Calculated properties

When hexagonal TiSTe (space group P6₃mc) is calculated with DFT (LDA), the energy of formation is -1.12 eV per atom.
When cubic LuNi₄In (space group F-43m) is calculated with DFT-r2SCAN, the energy of formation is -0.39 eV per atom.
When hexagonal ZrWGe (space group P-62m) is calculated with PET-OMAD-S (machine-learned potential), the energy of formation is -0.46 eV per atom.
When trigonal InAuNiSn (space group P3m1) is calculated with DFT (LDA), the energy of formation is -0.26 eV per atom.
We ran rev-vdW-DF2 on orthorhombic MgScPt (space group Cmcm) and found that its energy of formation is -0.86 eV per atom.
When tetragonal Nb₂IrZn (space group P4/mmm) is calculated with MS2, the energy of formation is -0.31 eV per atom.
When monoclinic Hg₂Ge₂P₃Sb (space group C2) is calculated with PBEsol+D3 (remark: doubtful: it includes the strain energy of another functional's geometry), the energy of formation is 0.02 eV per atom.
When SrYInSnO6 (space group R3) is calculated with r²SCAN+D3(BJ)-ATM, the energy of formation is -2.61 eV per atom.
When hexagonal YHfCu₄Al₂ (space group P-6m2) is calculated with rVV10, the energy of formation is -0.35 eV per atom.
We ran TM on monoclinic ZrW₂SSe₅ (space group Cm) (remark: doubtful: it includes the strain energy of another functional's geometry) and found that its energy of formation is -0.75 eV per atom.
When rhombohedral InAl₄N₂Sb₃ (space group R3m) is calculated with PET-OMat-S (machine-learned potential), the energy of formation is -0.02 eV per atom.
When rhombohedral Cd₂Zn₃S₄Te (space group R3m) is calculated with r²SCAN+D4, the energy of formation is -0.80 eV per atom.
We ran DFT-PBEsol on tetragonal SrAu₂Zn₂ (space group I4/mmm) and found that its energy of formation is -0.49 eV per atom.
When FrPtClF5 (space group Cm) is calculated with r²SCAN-L, the energy of formation is -1.67 eV per atom.
When NbSi4C5 (space group P3m1) is calculated with DFT-PBEsol, the energy of formation is -0.08 eV per atom.
When Li3YSb2 (space group P-3m1) is calculated with MS2, the energy of formation is -0.88 eV per atom.
We ran DFT (LDA) on InSnS3 (space group P-31m) (remark: doubtful: it includes the strain energy of another functional's geometry) and found that its energy of formation is -0.44 eV per atom.
When trigonal TiRe₃S₆Te₂ (space group P3m1) is calculated with BEEF-vdW, the energy of formation is -0.38 eV per atom.
When tetragonal InGa₂P₂As (space group I-4m2) is calculated with PET-OMat-S (machine-learned potential), the energy of formation is -0.31 eV per atom.
We ran DFT-r2SCAN on cubic NaLiTe (space group F-43m) and found that its energy of formation is -1.13 eV per atom.
We ran BEEF-vdW on TiHf2 (space group Cmmm) and found that its energy of formation is 0.14 eV per atom.
When orthorhombic TiNi₅ (space group Cmmm) is calculated with BLYP, the energy of formation is -0.31 eV per atom.
When orthorhombic Zr₂VAlN₂ (space group Imm2) is calculated with DFT-HSE06 (remark: doubtful: it includes the strain energy of another functional's geometry), the energy of formation is -0.81 eV per atom.
We ran SevenNet-l3i5 (machine-learned potential) on orthorhombic Cd₃S₂Se (space group Cmc2₁) and found that its energy of formation is -0.64 eV per atom.
We ran DFT (LDA) on hexagonal ScTi₇ (space group P-6m2) and found that its energy of formation is 0.02 eV per atom.
When Gd2Ni2Si5Ge (space group Amm2) is calculated with DFT-HSE06, the energy of formation is -0.60 eV per atom.
When orthorhombic LiLu₂O₃H (space group Immm) is calculated with mBEEF (remark: doubtful: it includes the strain energy of another functional's geometry), the energy of formation is -2.73 eV per atom.
When tetragonal BaYLiAg (space group I4/mmm) is calculated with vdW-DF-cx, the energy of formation is -0.08 eV per atom.
When NbGe2 (space group Fddd) is calculated with rev-vdW-DF2, the energy of formation is -0.34 eV per atom. When NbGe2 (hexagonal, P6222) is measured, the formation enthalpy is -87.1 kJ/mol, or -0.301 eV/atom (298 K, derived from disproportionation temperature and thermodynamic data).
When tetragonal TaTiSi (space group I4/mmm) is calculated with DFT-HSE06, the energy of formation is -0.65 eV per atom.
We ran BEEF-vdW on monoclinic BaSr₃Zn₄In₄ (space group Pm) and found that its energy of formation is -0.36 eV per atom.
We ran optPBE-vdW on trigonal ReMoS₃Te (space group P3m1) and found that its energy of formation is -0.53 eV per atom.